Crystal; Symmetry; Case; Method; Remark; Result
gas-phase oxidative-addition pathway from Ru(CH2CHCH2)2 + H2O to RuH(CH2CHCH2)2(OH); -; -; transition-state theory with Eckart tunneling on CCSD(T)//ωB97X-D3(BJ); "the same calculation in ωB97M-V missed its lab check on rates; may be far slower at low pressure; its basis overbinds saddles with such heavy atoms, so the barrier is probably too low"; "log10 of the rate constant in cm³ molecule⁻¹ s⁻¹ (100 °C, high-pressure limit) -17.5; log10 of the rate constant in cm³ molecule⁻¹ s⁻¹ (200 °C, high-pressure limit) -16.8; log10 of the rate constant in cm³ molecule⁻¹ s⁻¹ (300 °C, high-pressure limit) -16.2; log10 of the rate constant in cm³ molecule⁻¹ s⁻¹ (400 °C, high-pressure limit) -15.8"
rhombohedral LaAlO3; R-3c; F migration by the vacancy mechanism, path: the lowest for long-range travel, on O's site, paired with a vacancy of O, charge +3; HSE; "rough, as the host's stress is far from linear; the pair may not be bound; a rival form or path lies close; an unconfirmed saddle; not checked against measurements"; "lowest principal value of the saddle's elastic dipole less the ground state's orientation average (positive if it expands the crystal) 3.7 eV; middle principal value of the saddle's elastic dipole less the ground state's orientation average (positive if it expands the crystal) 6.2 eV; highest principal value of the saddle's elastic dipole less the ground state's orientation average (positive if it expands the crystal) 8.4 eV"
transition state for gas-phase addition of H2S to WOCl4 to form W(OH)(SH)Cl4; -; S = 0 pathway; ωB97X-D3(BJ); -; "H-S distance (breaking bond) 1.71 Å; H-S Mayer bond order (breaking bond) 0.45; W-S distance (forming bond) 2.59 Å; W-S Mayer bond order (forming bond) 0.74; H-O distance (forming bond) 1.17 Å; H-O Mayer bond order (forming bond) 0.49"
amorphous-phase InGaZnO4; -; "Zn atom (neighbours O at 1.90, 1.94 and 2.14 Å; H at 1.62 Å; nearest metal Ga at 3.05 Å; 1.62 Å from the defect) at interstitial H (charge -1; as H on metal; nearest metals Zn at 1.6 Å, In at 1.9 Å, Zn at 2.5 Å, Ga at 3.5 Å and Ga at 3.5 Å)"; HSE06 ΔSCF on r2SCAN geometries; "not checked against measurements; a learned potential made the glass; usually not the lowest form at this charge; without the cell's charged background, about 0.2 eV higher per unit of positive charge"; core-level Zn 2p binding-energy shift (relative to its element's mean in the defect-free film) -0.05 eV
NiF2(110); -; reaction Ni(NMe2)2* → Ni vacancy + Ni(NMe2)2(g) at a top Ni atom (originally bonded to 5 F), 1.20 nm² cell; rev-vdW-DF2//r2SCAN+rVV10; "not checked against measurements; its electronic state is in doubt"; desorption energy of the etch product 2.16 eV
reaction C2* → 2 C* on Al-terminated D023-ZrAl3(110); -; -; harmonic transition-state theory on rev-vdW-DF2; this method missed its lab check on barriers; "log10 of the forward rate constant in s⁻¹ (200 °C) -3.4; log10 of the forward rate constant in s⁻¹ (300 °C) -0.6; log10 of the forward rate constant in s⁻¹ (400 °C) 1.4; log10 of the backward rate constant in s⁻¹ (300 °C, per site at unit coverages) 1.9"
W; Pm-3n; Mo dissolved; PBEsol on r2SCAN geometries; the same calculation in r2SCAN missed its lab check on differences between solutes; equilibrium activation energy of diffusion by vacancies, from its most stable site 6.49 eV
a shorted capacitor of wurtzite Ga0.67Sc0.33N (0001) between W(110) electrodes; -; 8 cation planes thick, ordered alloy with zigzag chains of the rarer cation, bcc W strained to fit the film, single domain, planes counted from the interface that the polarization points away from; r2SCAN+rVV10; "not checked against measurements; an interface reacted"; "mean cation Bader charge in cation plane 1 1.43 e; mean cation Bader charge in cation plane 2 1.69 e; mean cation Bader charge in cation plane 3 1.70 e; mean cation Bader charge in cation plane 4 1.70 e; mean cation Bader charge in cation plane 5 1.70 e; mean cation Bader charge in cation plane 6 1.70 e"
β-Ga2O3; C2/m; N interstitial defect, neutral, 1 unpaired electron, 1e20 defects/cm³, axes b < c < a; PBEsol (partly with r2SCAN force constants) + T-matrix and Boltzmann transport; "the same calculation in r2SCAN missed its lab check; leaves out scattering by the defect's spin or reorientation"; "lattice thermal conductivity at 300 K (along a) 11.6 W/(m K); lattice thermal conductivity at 300 K (along b) 18.5 W/(m K); lattice thermal conductivity at 300 K (perpendicular to a and b) 15.2 W/(m K)"
adsorbed RuO4 on clean GaAs(110); -; adsorbed without dissociation, 0.74/nm²; HSE06-D3//r2SCAN+rVV10; "the same calculation in r2SCAN+rVV10 missed its lab check; partly dissociated, with a bond stretched by over 18%; a bond of the surface opens"; adsorption energy (negative if bound) -3.06 eV
TiB2; P6/mmm; Cl interstitial defect, most stable position, Cl coordination: 1 B + 3 Ti; r²SCAN; -; "Bader charge of Cl -1.11 e; Bader volume of Cl 12.1 Å³"
Si(111) with a full layer of H, one on each top Si atom; -; "etch step (*Si)SiBr3 + Br(g) → *Si• + SiBr4(g) (Br• breaking the last Si-Si back bond; once the site has reacted with 2 HBr), cell area 1.15 nm²"; r2SCAN+rVV10; "not checked against measurements; without the halogen atom's spin-orbit coupling"; "adsorption energy before reaction (negative if bound) -0.37 eV; reaction energy (from the separated reactants to the separated products) -2.17 eV"
α-PbO2-type (TiO2)_12 cell with Zn occupying 2 and Sb occupying 4 of the Ti positions; -; fully optimized lattice, most stable atomic arrangement found; DFT-LDA; "the same calculation in r2SCAN+rVV10 missed its lab check; these methods wrongly put other TiO2 phases below rutile; the α-PbO2-type cell's phonons weren't tested"; energy relative to the rutile phase -3.2 meV per formula unit
tetragonal rutile SnO2; -; Mo atom occupying a Sn lattice site, charge +1, spin 1/2, about D2h symmetry, nucleus: O with 3 Sn at 2.06 to 2.07 Å, 4.97 Å from the atom with the most spin, mean of 4 alike; HSE; -; "isotropic ¹⁷O hyperfine coupling a -0.48 MHz; axial ¹⁷O hyperfine coupling b (A∥ = a + 2b) -0.24 MHz; quadrupole coupling eQVzz/h of ¹⁷O 6.67 MHz; field-gradient asymmetry η 0.07; net spin on the atom (in its Voronoi cell) 0.001 electrons; net p spin on the atom (in its PAW sphere) 0.001 electrons"
•N≡Si2Ga dangling bond with an added H, near the interface of Si3N4 on polar-face GaN; -; depth 1.4 Å in a-Si3N4 from interface 1 with the Ga face (0001) of GaN; r²SCAN; "one site in one model; shallow levels aren't counted; a lower structure may be missing; a form with H as a separate proton is probably lower"; stable charge across the gap of GaN 0.00 e
GaF3(s); R-3c; etch reaction GaF3(s) + H2O(g) → GaF2(OH)(g) + HF(g); r2SCAN+rVV10; -; overall reaction energy per atom removed 3.10 eV